First-principles data

Q: What does r2SCAN give for the Zr–vacancy complex (Zr_Al–V_N) in wurtzite aluminum nitride (q = -2) (remark: the vacancy's electrons may be shared out unevenly)?
A: The ⟨q_Bader⟩ over 3 Al atoms at 3.3 Å from the defect centre is 2.39 e, the ⟨q_Bader⟩ over 4 N atoms at 3.3 Å from the defect centre is -2.42 e, the ⟨q_Bader⟩ over 2 N atoms at 3.6 Å from the defect centre is -2.42 e and the ⟨q_Bader⟩ over 2 N atoms at 3.8 Å from the defect centre is -2.40 e.

Q: What does PBEsol give for vacancy-compensated Gd-doped HfO2 in the antipolar Pbca structure, 6.25% Gd on cation sites, 1.56% V_O on O sites (in-plane cell vectors of the polar phase's (111) plane scaled by 0% biaxial strain, own orientation of lowest energy, one special quasi-random Hf30Gd2O63 cell) (remark: not checked against measurements)?
A: The total energy relative to the ferroelectric orthorhombic (Pca2_1) film is -11.3 meV per formula unit.

Task: estimate the r²SCAN+rVV10 result for the band of the free N-H stretch of hydrogen-bonded NH2 bonded to Hf and Si (one mode per cell) at the reacting site after the step N-H* + HfCl4 → N-HfCl3* + HCl on β-Si3N4(10-10) with NH2 and NH coverages of 4.5 and 4.5 nm⁻² (computational cell 1.3 nm² in area) (remark: such values missed their lab check in r2SCAN+rVV10; the product may have lower forms).
Answer: harmonic vibrational frequency 3473 cm-1 and harmonic wavenumber after deuteration (H → D) 2538 cm-1

Q: What does r2SCAN give for a freestanding nanowire (growth direction [110], diameter 0.48 nm) of tetragonal dimolybdenum nitride (I41/amd) (9 atoms/cell, cell formula Mo6N3) (remark: partly reconstructed from the ideal cut; magnetic here, unlike the bulk, perhaps spuriously; functionals differ widely on its moments; another spin state competes)?
A: The maximum magnetic moment per atomic site is 0.55 Bohr magnetons, the algebraically smallest magnetic moment on any atom (largest moment defined as positive) is -0.39 Bohr magnetons and the sum of local magnetic moments per 9-atom cell is 0.48 Bohr magnetons.

Task: estimate the HSE06 result for Bi on Si's site next to Pt on Si's site in diamond cubic Si (Fd-3m) (in its lowest form at each charge) (remark: the spin is unsure).
Answer: hydrostatic strain-induced shift in formation energy for charge state q = 0 at ΔV/V = -1.5% 128 meV, hydrostatic strain-induced shift in formation energy for charge state q = 0 at ΔV/V = +1.5% -126 meV, E_f(ε) − E_f(0) for charge state q = 0, biaxial strain ε = -2% in the (001) plane, most favorable orientation -46 meV, E_f(ε) − E_f(0) for charge state q = 0, biaxial strain ε = +2% in the (001) plane, most favorable orientation -408 meV, formation enthalpy change of the defect in charge state 0 with uniaxial loading along [110] to -1% strain, preferred orientation -48 meV and formation enthalpy change of the defect in charge state 0 with uniaxial loading along [110] to +1% strain, preferred orientation -154 meV

Task: estimate the PBEsol result for an isolated Ta adatom on single-layer MoSe2 (remark: the same calculation in r2SCAN+rVV10 missed its lab check on barriers; a closer site of lower spin may have been missed; the adatom is metastable, as it's lower once it enters or rearranges the surface; it may sink or react before it hops).
Answer: lowest hopping diffusion barrier 0.792 eV

Task: estimate the RPBE at r²SCAN's lattice result for the P–vacancy complex (P_Si–V_Si) in 3C-silicon carbide (3C polytype, charge -1, Cs symmetry, local vibrational mode: the 3rd highest of 3, mostly of atoms other than the defect's P, in a phonon gap) (remark: its lab check passed, but had no case like this).
Answer: harmonic frequency 720 cm-1

Q: What does r²SCAN+rVV10//rev-vdW-DF2 give for the reaction Ru(CH2C(CH)CH2)(CO)3* → Ru(CO)3* + CH2C(CH)CH2* on Ru(0001) precovered with 12.6 O per nm² (1.59 nm² cell) (remark: the same calculation in rev-vdW-DF2 missed its lab check on clean surfaces' barriers; the barrier may be too high, as the path starts above the reactants' lowest state; it binds differently on the clean surface; the clean surface's cell may differ in width; the clean surface's value is doubtful)?
A: The transition-state energy relative to that on the clean surface, both referenced to the gas phase is 4.98 eV.

Task: estimate the HISS + transition-state theory with r²SCAN prefactors result for interstitial H in amorphous In-Ga-Zn oxide (In:Ga:Zn = 1:1:2) (162-atom sample no. 4) (remark: a learned potential made the glass; the activation energy is too high, to judge by measurements).
Answer: log10 of the defect diffusion coefficient in cm²/s for charge state +1 at 100 °C -21.2, log10 of the defect diffusion coefficient in cm²/s for charge state +1 at 200 °C -17.2, log10 of the defect diffusion coefficient in cm²/s for charge state +1 at 300 °C -14.5 and log10 of the defect diffusion coefficient in cm²/s for charge state +1 at 400 °C -12.7

Task: estimate the harmonic transition-state theory on rev-vdW-DF2 result for the reaction Ir(C2H4)* → Ir* + C2H4* on Al/Ir-terminated IrAl(110) precovered with 5.9 AlCl per nm² (1.02 nm² cell) (remark: this method missed its lab check on clean surfaces' barriers; an adsorbed state may be short-lived; the layer rearranges into a higher form than its reference, and a lower one may exist; only an estimate, as no saddle converged).
Answer: log10(k_rev/s⁻¹) at 300 °C, per site at unit coverages -1.0

Task: estimate the RPBE ΔSCF on r²SCAN+rVV10 geometries result for a surface Co atom (bonded to 9 Co, and to Cl and Zr of the adsorbate; 0.1 Å above the adsorbate-free surface's top heavy atom; one of 2 alike) beside intact adsorbed ZrCl4 on bare Co(0001) (coverage 1.19 per nm²) (remark: its lab check passed, but had no case like this; about the mean of a spin-split line).
Answer: Co 2p3/2 CLS relative to the substrate component -0.17 eV

Task: estimate the r2SCAN result for an O atom (bonded to 2 Ga and 1 Zn; 2.87 Å from the defect) (the lower in shift of 2 such) at an O vacancy holding one H (charge +1; as H on metal; the missing O was bonded to 1 Ga and 3 Zn; nearest metals Ga at 1.8 Å, Zn at 2.0 Å, Zn at 2.3 Å, Zn at 2.8 Å and Ga at 3.4 Å) in amorphous InGaZnO_x (In/Ga/Zn molar ratio 1/3/6) (remark: not checked against measurements; a learned potential made the glass; without the cell's charged background, about 0.2 eV higher per unit of positive charge; with the core hole its sign may differ).
Answer: initial-state chemical shift of the O 1s binding energy from its mean in the defect-free film 0.42 eV and defect-induced initial-state shift in the O 1s binding energy of the same atom -0.03 eV

Task: estimate the PBE0-D3(BJ) on r²SCAN+rVV10 geometries result for the reaction Si-O + CH3OH → Si-OCH3 + H-O of one molecule with one Si-O bond in amorphous SiOCN containing 11 atomic percent hydrogen (modeled as Si40O40N18C10H14) (at one 1.68 Å bond picked for a low product, with the attacked Si bonded to 2 O, 1 N and 1 C, and the leaving O to 2 Si at an angle of 153° to the bond) (remark: the glass is a bond-switching model).
Answer: theoretical gamma-point energy gap of the simulation cell before exposure to the molecule 6.46 eV, theoretical Γ-point band gap of the supercell in the pre-reaction complex 6.46 eV, theoretical transition-state band gap at Γ 6.40 eV and theoretical Γ–Γ gap of the periodic cell in the product configuration 6.49 eV

Task: estimate the PW6B95-D3(BJ)//ωB97X-D3(BJ) result for the reactant-side complex (gas-phase ligand exchange, RhCl(CO)2 + GeH4 → RhH(CO)2 + GeH3Cl) (S = 0) (remark: not checked against measurements).
Answer: enthalpy at 298 K with respect to the infinitely separated reactants -70.0 kJ mol⁻¹

Q: What does HSE06 on r²SCAN geometries give for a Zn atom (bonded to 4 O; 3.71 Å from the defect) at interstitial H (charge +1; as a hydroxyl; nearest metals In at 2.6 Å, In at 2.6 Å, Ga at 2.6 Å, Ga at 2.7 Å and In at 3.0 Å) in amorphous InGaZnO_x (In/Ga/Zn molar ratio 3/2/1) (remark: such values missed their lab check; a learned potential made the glass)?
A: The C_Q(⁶⁷Zn) is 18.0 MHz.

Q: What does ωB97M-V/C-PCM//B3LYP-D4 give for the aqueous cleavage of the Si-O bond of Si(OH)F2-OH by H3PO4 with H3O⁺ (3 further explicit waters, etchant at 1 mol/L, its parts already together, associative path) (remark: this method missed its lab check)?
A: The ΔG(separated reactants → reactant complex) at 25 °C is 40.0 kJ mol⁻¹, the ΔG of TS1 for Si-O bond formation at 25 °C with respect to the separate reactants is 54.8 kJ mol⁻¹, the G(first intermediate, adduct) − G(separated reactants) at 25 °C is 32.4 kJ mol⁻¹, the relative free energy of the second transition structure (H transfer) at 25 °C, with the sum of the isolated reactants set to zero is 55.1 kJ mol⁻¹, the G(INT2, adduct) − G(separated reactants) at 25 °C is 49.4 kJ mol⁻¹ and the G_rel of the 3rd TS (Si-O bond-breaking step, T = 25 °C, zero at isolated reactants) is 50.2 kJ mol⁻¹.